{"compound": "CuMg2AlSe4", "space_group": "I-42m", "system": "V on Mg's site", "method": "r2SCAN with HSE06 band edges", "remark": "further charges may be stable", "number of unpaired electrons (q = +1)": 2, "number of unpaired electrons (q = 0)": 3}
{"compound": "Mg2Cd3TeS4", "space_group": "I-4m2", "system": "Cd vacancy, site 4e at 0 0 0.19", "method": "r2SCAN+rVV10 with HSE06 band edges", "remark": "further charges may be stable", "number of unpaired electrons (q = -1)": 1, "number of unpaired electrons (q = -2)": 0.00}
{"compound": "Br6CaLiY", "space_group": "P-31c, No. 163", "system": "Y_Ca defect", "method": "r2SCAN+rVV10 with HSE06 band edges", "remark": "further charges may be stable", "number of unpaired electrons (q = +1)": 0.00, "number of unpaired electrons (q = 0)": 1}
{"compound": "LaSeF", "space_group": "P63/mmc", "system": "Ni on La's site", "method": "r2SCAN with HSE06 band edges", "number of unpaired electrons (q = 0)": 1, "number of unpaired electrons (q = -1)": 2, "number of unpaired electrons (q = -2)": 1}